Computed values

clean (0001) face of Al2O3 in the alpha phase, surface Al atom (bonded to 3 O, and to O of the adsorbate; 0.2 Å above the adsorbate-free surface's top heavy atom) beside intact adsorbed N2O, coverage 0.73 per nm² / r2SCAN ΔSCF on r2SCAN+rVV10 geometries / Al 2p3/2 binding energy shift relative to the substrate peak 0.26 eV / initial-state contribution to the substrate-referenced aluminum 2p3/2 binding-energy shift -0.18 eV / final-state (screening) contribution to the Al 2p3/2 binding energy shift from the substrate line 0.44 eV
hydroxylated MgO(111), with 13.1 bridging OH per nm², Al atom (bonded to 2 C and Cl, and to O of the surface) of intact adsorbed AlMe2Cl, coverage 1.09 per nm² / r2SCAN ΔSCF on r2SCAN+rVV10 geometries (remark: not checked against measurements) / Al 2p3/2 core-level shift with respect to Al bound to 2 C and Cl in gaseous dimethylaluminum chloride -3.95 eV / initial-state part of the Al 2p3/2 shift (relative to Al bonded to 2 C and Cl in gaseous AlMe2Cl) -2.91 eV / final-state (screening) part of the Al 2p3/2 shift (relative to Al bonded to 2 C and Cl in gaseous AlMe2Cl) -1.04 eV
AlN(10-10), with one NH2 on each top Al and one H on each top N, Al atom (in CH3AlCl; bonded to C and Cl, and to 2 N of the surface) of the adsorbed product of the step N-H* + AlMe2Cl → N-AlMeCl* + CH4, coverage 1.08 per nm² / PBEsol ΔSCF on r2SCAN+rVV10 geometries (remark: not checked against measurements; the product may have lower forms) / Al 2p3/2 core-level shift with respect to Al bound to 2 C and Cl in gaseous dimethylaluminum chloride -2.55 eV
RuAl(110) (clean surface), surface Al atom (bonded to 6 Ru and 3 Al, and to F of the adsorbate; level with the adsorbate-free surface's top heavy atom; one of 3 alike) beside reacted SF4 (split into FS (on Ru), F (on Al) and 2 × F (on Al and Ru)), coverage 1.00 per nm² / RPBE ΔSCF on r2SCAN+rVV10 geometries (remark: its lab check passed, but had no case like this; other products may be lower) / Al 2p3/2 binding energy shift relative to the substrate peak 0.94 eV
Si(100)-(2×1) with the dangling bond of every dimer atom saturated by one Cl, Al atom (bonded to 3 Cl, and to Cl of the surface) of intact adsorbed AlCl3, coverage 0.85 per nm² / r2SCAN ΔSCF on r2SCAN+rVV10 geometries (remark: not checked against measurements) / Al 2p3/2 binding energy shift relative to Al bonded to 3 Cl in gas-phase AlCl3 -2.24 eV / initial-state contribution to the Al 2p3/2 core-level shift relative to Al bonded to 3 Cl in gas-phase AlCl3 -0.82 eV / final-state effect on the Al 2p3/2 core-electron binding energy shift from Al bonded to 3 Cl in gaseous AlCl3 -1.42 eV
NiAl(110) (clean surface), surface Al atom (bonded to 6 Ni and 2 Al, and to N of the adsorbate; 0.2 Å above the adsorbate-free surface's top heavy atom; one of 2 alike) beside reacted SiH(NMe2)3 (split into C6H18N3Si (on Al and Ni) and H (on Ni)), coverage 1.08 per nm² / RPBE ΔSCF on r2SCAN+rVV10 geometries (remark: its lab check passed, but had no case like this; other products may be lower) / Al 2p3/2 binding energy shift relative to the substrate peak 0.42 eV
low-cristobalite SiO2 (101) facet terminated by single silanols at 4.9/nm², Al atom (in C2H8AlHfO3; bonded to 2 O and 2 C) of the adsorbed product of the step Hf-O-H* + AlMe3 → Hf-O-AlMe2* + CH4 (earlier: HfCl4 binds at O-H and loses Cl as HCl, then H2O replaces the grafted group's Cl with OH, releasing HCl (three times)), coverage 0.61 per nm² / HSE06 ΔSCF on r2SCAN+rVV10 geometries (remark: not checked against measurements; the product may have lower forms) / Al 2p3/2 binding energy shift relative to Al bonded to 3 C in gas-phase trimethylaluminum -0.53 eV
bare Cu(111), Al atom (bonded to 3 Br, and to 3 Cu of the surface) of intact adsorbed AlBr3, coverage 1.14 per nm² / PBEsol ΔSCF on r2SCAN+rVV10 geometries (remark: not checked against measurements) / shift in Al 2p3/2 core ionisation energy (binding energy plus adsorbate-free surface work function) relative to aluminum attached to 3 Br in AlBr3 gas -3.28 eV